crystal	space group	case	theory	remark	result
diamond-cubic germanium	-	C interstitial (C_i)	r²SCAN with HSE06 band edges	an unsure finite-size correction; a lower state may be missing; a charge may not be stable; unreliable, as a larger cell changes the relaxation energy greatly; this method missed its lab check on levels	d_FC (electron capture, initial charge state +1) 0.18 eV
wurtzite GaN	P63mc	F on N's site next to S on N's site, net spin 0 μB at charge +3 and 1 μB at charge +2, in a metastable form at charge +3	r²SCAN	one charge is never the lowest (negative U); the pair isn't bound at some charges; such values missed their lab check	Franck–Condon energy E_FC in final charge state +3, from the ground-state geometry of initial charge state +2 1.39 eV
4H-silicon carbide	-	As–Cl complex (AsSi–ClC), hexagonal Si site plus cubic (k) C site, M(q = +3) = 1 μ_B, M(q = +2) = 0 μ_B	HSE	the pair isn't bound at some charges; such values missed their lab check	Franck–Condon energy E_FC in final charge state +3, from the ground-state geometry of initial charge state +2 0.53 eV; Huang–Rhys S of the final charge state +3 after a vertical transition at the geometry of charge state +2 18; effective phonon frequency ħΩ for charge state +3 in the +3/+2 configuration coordinate diagram 26 meV; Franck–Condon energy E_FC in final charge state +2, from the ground-state geometry of initial charge state +3 0.51 eV; Huang–Rhys S of the final charge state +2 after a vertical transition at the geometry of charge state +3 13; effective phonon frequency ħΩ for charge state +2 in the +3/+2 configuration coordinate diagram 35 meV
zinc-blende gallium(III) arsenide	-	Ga–H complex (Ga_As–H_i), total spin moment of 0 μB in the +1 charge state and 1 μB in the 0 charge state	HSE	the spin is unsure; such values missed their lab check	Franck–Condon energy E_FC in final charge state +1, from the ground-state geometry of initial charge state 0 0.21 eV; Huang–Rhys S of the final charge state +1 after a vertical transition at the geometry of charge state 0 17; effective phonon frequency ħΩ for charge state +1 in the +1/0 configuration coordinate diagram 12 meV; Franck–Condon energy E_FC in final charge state 0, from the ground-state geometry of initial charge state +1 0.49 eV; Huang–Rhys S of the final charge state 0 after a vertical transition at the geometry of charge state +1 24; effective phonon frequency ħΩ for charge state 0 in the +1/0 configuration coordinate diagram 20 meV
α-aluminium oxide	-	Al-site Li (LiAl), total spin moment of 2 μB in the +2 charge state and 1 μB in the +1 charge state	DD-r²SCAN	such values missed their lab check	Franck–Condon energy E_FC in final charge state +2, from the ground-state geometry of initial charge state +1 1.49 eV; Huang–Rhys S of the final charge state +2 after a vertical transition at the geometry of charge state +1 22; effective phonon frequency ħΩ for charge state +2 in the +2/+1 configuration coordinate diagram 60 meV; Franck–Condon energy E_FC in final charge state +1, from the ground-state geometry of initial charge state +2 1.73 eV; Huang–Rhys S of the final charge state +1 after a vertical transition at the geometry of charge state +2 24; effective phonon frequency ħΩ for charge state +1 in the +2/+1 configuration coordinate diagram 67 meV
wurtzite aluminum nitride	-	Ge–vacancy complex (GeAl–VN), total spin moment of 1 μB in the +1 charge state and 0 μB in the 0 charge state	HISS	such values missed their lab check	Franck–Condon energy E_FC in final charge state +1, from the ground-state geometry of initial charge state 0 0.86 eV; Huang–Rhys S of the final charge state +1 after a vertical transition at the geometry of charge state 0 17; effective phonon frequency ħΩ for charge state +1 in the +1/0 configuration coordinate diagram 42 meV; Franck–Condon energy E_FC in final charge state 0, from the ground-state geometry of initial charge state +1 0.89 eV; Huang–Rhys S of the final charge state 0 after a vertical transition at the geometry of charge state +1 17; effective phonon frequency ħΩ for charge state 0 in the +1/0 configuration coordinate diagram 46 meV
zinc-blende cadmium telluride	-	Cd-site Cr (CrCd), total spin moment of 3 μB in the +1 charge state and 4 μB in the 0 charge state	HSE	from an extrapolated curve; such values missed their lab check	Franck–Condon energy E_FC in final charge state +1, from the ground-state geometry of initial charge state 0 0.19 eV; Huang–Rhys S of the final charge state +1 after a vertical transition at the geometry of charge state 0 21
wurtzite zinc(II) oxide	P63mc	Zn-site Au (AuZn), total spin moment of 1 μB in the 0 charge state and 0 μB in the -1 charge state	HSE	such values missed their lab check	Franck–Condon energy E_FC in final charge state 0, from the ground-state geometry of initial charge state -1 0.77 eV; Huang–Rhys S of the final charge state 0 after a vertical transition at the geometry of charge state -1 29; effective phonon frequency ħΩ for charge state 0 in the 0/-1 configuration coordinate diagram 22 meV; Franck–Condon energy E_FC in final charge state -1, from the ground-state geometry of initial charge state 0 0.90 eV; Huang–Rhys S of the final charge state -1 after a vertical transition at the geometry of charge state 0 41; effective phonon frequency ħΩ for charge state -1 in the 0/-1 configuration coordinate diagram 18 meV
rutile titania	P42/mnm	Ti-site Pt (PtTi), total spin moment of 1 μB in the +1 charge state and 0 μB in the 0 charge state	r²SCAN	depends on the cell's size; from an extrapolated curve; such values missed their lab check	Franck–Condon energy E_FC in final charge state +1, from the ground-state geometry of initial charge state 0 0.51 eV; Huang–Rhys S of the final charge state +1 after a vertical transition at the geometry of charge state 0 12
diamond cubic silicon	-	Al–Al complex (AlSi–AlSi), total spin moment of 0 μB in the 0 charge state and 1 μB in the -1 charge state	r²SCAN	such values missed their lab check	Franck–Condon energy E_FC in final charge state 0, from the ground-state geometry of initial charge state -1 0.11 eV; Huang–Rhys S of the final charge state 0 after a vertical transition at the geometry of charge state -1 4.5; effective phonon frequency ħΩ for charge state 0 in the 0/-1 configuration coordinate diagram 25 meV; Franck–Condon energy E_FC in final charge state -1, from the ground-state geometry of initial charge state 0 0.17 eV; Huang–Rhys S of the final charge state -1 after a vertical transition at the geometry of charge state 0 5.0; effective phonon frequency ħΩ for charge state -1 in the 0/-1 configuration coordinate diagram 33 meV
baddeleyite-type hafnium dioxide	-	C–Sn complex (CO–SnHf), at the O site with 3 Hf neighbors (average distance 2.08 Å), spin moment 2 μB in the 0 charge state and 1 μB in the -1 charge state, with the -1 charge state in a metastable structure	HSE	one charge is never the lowest (negative U); the spin is unsure; such values missed their lab check	Franck–Condon energy E_FC in final charge state 0, from the ground-state geometry of initial charge state -1 1.03 eV; Huang–Rhys S of the final charge state 0 after a vertical transition at the geometry of charge state -1 27; effective phonon frequency ħΩ for charge state 0 in the 0/-1 configuration coordinate diagram 32 meV; Franck–Condon energy E_FC in final charge state -1, from the ground-state geometry of initial charge state 0 1.07 eV; Huang–Rhys S of the final charge state -1 after a vertical transition at the geometry of charge state 0 27; effective phonon frequency ħΩ for charge state -1 in the 0/-1 configuration coordinate diagram 33 meV
beta-Ga2O3	C2/m	Al on Ga's site next to a vacancy of O, on the O site with 3 Ga neighbours at a mean 1.91 Å and the Ga site with 6 O neighbours at a mean 2.00 Å, net spin 0 μB at charge +2 and 1 μB at charge +1, in a metastable form at charge +2	r²SCAN	one charge is never the lowest (negative U); the pair isn't bound at some charges; from an extrapolated curve; such values missed their lab check	Franck–Condon energy E_FC in final charge state +1, from the ground-state geometry of initial charge state +2 2.23 eV
ordered Hf0.5Zr0.5O2	Pc	C–H complex (C_O–H_i), O position, neighbour shell 1 Hf + 2 Zr averaging 2.11 Å, spin moment 0 μB at q = +1, 1 μB at q = 0	HISS	a lower electronic state was found; one charge is never the lowest (negative U); such values missed their lab check	Franck–Condon energy E_FC in final charge state +1, from the ground-state geometry of initial charge state 0 2.79 eV
β-Si3N4	P63/m	P on Si's site next to a vacancy of N, on the N site with 3 Si neighbours at a mean 1.74 Å, net spin 1 μB at charge -1 and 0 μB at charge -2	r²SCAN	one charge is never the lowest (negative U); such values missed their lab check	Franck–Condon energy E_FC in final charge state -1, from the ground-state geometry of initial charge state -2 1.36 eV; Huang–Rhys S of the final charge state -1 after a vertical transition at the geometry of charge state -2 24; effective phonon frequency ħΩ for charge state -1 in the -1/-2 configuration coordinate diagram 52 meV; Franck–Condon energy E_FC in final charge state -2, from the ground-state geometry of initial charge state -1 1.28 eV; Huang–Rhys S of the final charge state -2 after a vertical transition at the geometry of charge state -1 26; effective phonon frequency ħΩ for charge state -2 in the -1/-2 configuration coordinate diagram 44 meV
zinc-blende indium(III) phosphide	F-43m	In-site Os (OsIn), total spin moment of 0 μB in the +1 charge state and 1 μB in the 0 charge state	r²SCAN	such values missed their lab check	Franck–Condon energy E_FC in final charge state +1, from the ground-state geometry of initial charge state 0 0.15 eV; Huang–Rhys S of the final charge state +1 after a vertical transition at the geometry of charge state 0 9.1; effective phonon frequency ħΩ for charge state +1 in the +1/0 configuration coordinate diagram 14 meV; Franck–Condon energy E_FC in final charge state 0, from the ground-state geometry of initial charge state +1 0.14 eV; Huang–Rhys S of the final charge state 0 after a vertical transition at the geometry of charge state +1 8.9; effective phonon frequency ħΩ for charge state 0 in the +1/0 configuration coordinate diagram 14 meV
hexagonal La2O3	P-3m1	Ge on La's site, net spin 1 μB at charge 0 and 0 μB at charge -1, in a metastable form at charge -1	DD-r²SCAN	one charge is never the lowest (negative U); such values missed their lab check	Franck–Condon energy E_FC in final charge state 0, from the ground-state geometry of initial charge state -1 1.77 eV; Franck–Condon energy E_FC in final charge state -1, from the ground-state geometry of initial charge state 0 1.84 eV
Si2N2O	Cmc21	Ti on Si's site, net spin 1 μB at charge -1 and 2 μB at charge -2	HSE	one charge is never the lowest (negative U); such values missed their lab check	Franck–Condon energy E_FC in final charge state -1, from the ground-state geometry of initial charge state -2 0.90 eV; Huang–Rhys S of the final charge state -1 after a vertical transition at the geometry of charge state -2 16; effective phonon frequency ħΩ for charge state -1 in the -1/-2 configuration coordinate diagram 48 meV; Franck–Condon energy E_FC in final charge state -2, from the ground-state geometry of initial charge state -1 0.83 eV; Huang–Rhys S of the final charge state -2 after a vertical transition at the geometry of charge state -1 15; effective phonon frequency ħΩ for charge state -2 in the -1/-2 configuration coordinate diagram 44 meV
periclase (magnesia)	-	O-site C (CO), total spin moment of 3 μB in the +1 charge state and 2 μB in the 0 charge state	r²SCAN	such values missed their lab check	Franck–Condon energy E_FC in final charge state +1, from the ground-state geometry of initial charge state 0 1.08 eV; Huang–Rhys S of the final charge state +1 after a vertical transition at the geometry of charge state 0 17; effective phonon frequency ħΩ for charge state +1 in the +1/0 configuration coordinate diagram 56 meV; Franck–Condon energy E_FC in final charge state 0, from the ground-state geometry of initial charge state +1 1.15 eV; Huang–Rhys S of the final charge state 0 after a vertical transition at the geometry of charge state +1 17; effective phonon frequency ħΩ for charge state 0 in the +1/0 configuration coordinate diagram 59 meV
diamond (carbon)	-	substitutional N impurity (NC), total spin moment of 0 μB in the +1 charge state and 1 μB in the 0 charge state	HSE	such values missed their lab check	Franck–Condon energy E_FC in final charge state +1, from the ground-state geometry of initial charge state 0 1.36 eV; Huang–Rhys S of the final charge state +1 after a vertical transition at the geometry of charge state 0 13; effective phonon frequency ħΩ for charge state +1 in the +1/0 configuration coordinate diagram 101 meV; Franck–Condon energy E_FC in final charge state 0, from the ground-state geometry of initial charge state +1 1.30 eV; Huang–Rhys S of the final charge state 0 after a vertical transition at the geometry of charge state +1 15; effective phonon frequency ħΩ for charge state 0 in the +1/0 configuration coordinate diagram 87 meV
rutile stannic oxide	P42/mnm	Sn-site Ru (RuSn), total spin moment of 3 μB in the +1 charge state and 2 μB in the 0 charge state	HISS	such values missed their lab check	Franck–Condon energy E_FC in final charge state +1, from the ground-state geometry of initial charge state 0 0.76 eV; Huang–Rhys S of the final charge state +1 after a vertical transition at the geometry of charge state 0 14; effective phonon frequency ħΩ for charge state +1 in the +1/0 configuration coordinate diagram 44 meV; Franck–Condon energy E_FC in final charge state 0, from the ground-state geometry of initial charge state +1 0.78 eV; Huang–Rhys S of the final charge state 0 after a vertical transition at the geometry of charge state +1 15; effective phonon frequency ħΩ for charge state 0 in the +1/0 configuration coordinate diagram 44 meV
alpha-quartz silicon dioxide	-	F–Hf complex (FO–HfSi), N↑ − N↓ equivalent to 1 μB at q = 0 and 0 μB at q = -1, higher-lying local minimum at q = 0	r²SCAN	one charge is never the lowest (negative U); it has rearranged away from the named sites; such values missed their lab check	Franck–Condon energy E_FC in final charge state 0, from the ground-state geometry of initial charge state -1 1.82 eV; Franck–Condon energy E_FC in final charge state -1, from the ground-state geometry of initial charge state 0 2.96 eV
zinc-blende aluminum arsenide	-	vacancy on the Al sublattice (VAl), total spin moment of 1 μB in the -2 charge state and 0 μB in the -3 charge state	HSE	such values missed their lab check	Franck–Condon energy E_FC in final charge state -2, from the ground-state geometry of initial charge state -3 0.28 eV; Huang–Rhys S of the final charge state -2 after a vertical transition at the geometry of charge state -3 18; effective phonon frequency ħΩ for charge state -2 in the -2/-3 configuration coordinate diagram 15 meV; Franck–Condon energy E_FC in final charge state -3, from the ground-state geometry of initial charge state -2 0.36 eV; Huang–Rhys S of the final charge state -3 after a vertical transition at the geometry of charge state -2 22; effective phonon frequency ħΩ for charge state -3 in the -2/-3 configuration coordinate diagram 15 meV
CaF2	Fm-3m	Y on Ca's site, net spin 0 μB at charge +1 and 1 μB at charge 0	r²SCAN	one charge is never the lowest (negative U); such values missed their lab check	Franck–Condon energy E_FC in final charge state +1, from the ground-state geometry of initial charge state 0 1.68 eV; Huang–Rhys S of the final charge state +1 after a vertical transition at the geometry of charge state 0 38; effective phonon frequency ħΩ for charge state +1 in the +1/0 configuration coordinate diagram 39 meV; effective phonon frequency ħΩ for charge state 0 in the +1/0 configuration coordinate diagram 36 meV; FWHM at 0 K of the luminescence from hole capture by a centre of charge 0 0.66 eV
bixbyite yttria	-	manganese at the yttrium position, Y site surrounded by 6 O atoms averaging 2.28 Å away, m_tot(q = 0) = 4 μB, m_tot(q = -1) = 5 μB	DD-r²SCAN	such values missed their lab check	Franck–Condon energy E_FC in final charge state 0, from the ground-state geometry of initial charge state -1 1.70 eV; Huang–Rhys S of the final charge state 0 after a vertical transition at the geometry of charge state -1 37; effective phonon frequency ħΩ for charge state 0 in the 0/-1 configuration coordinate diagram 43 meV; Franck–Condon energy E_FC in final charge state -1, from the ground-state geometry of initial charge state 0 1.93 eV; Huang–Rhys S of the final charge state -1 after a vertical transition at the geometry of charge state 0 52; effective phonon frequency ħΩ for charge state -1 in the 0/-1 configuration coordinate diagram 34 meV